Q: What does r2SCAN+rVV10 give for monoclinic Ag₂HgGeSe₂S₂ (space group C2)?
A: The volumetric mass density is 6.15 g cm⁻³, the signed distance to the hull of all other phases (positive above) is 21 meV atom⁻¹ and the atomization energy per atom is 3.09 eV atom⁻¹.

Q: What does DFT-r2SCAN give for orthorhombic Fe₄₈Sn₁₅Ge (space group Fmm2)?
A: The volumetric mass density is 8.38 g cm⁻³, the signed distance to the hull of all other phases (positive above) is 70 meV atom⁻¹, the atomization energy per atom is 4.26 eV atom⁻¹ and the D(EF) is 0.55 per eV per atom.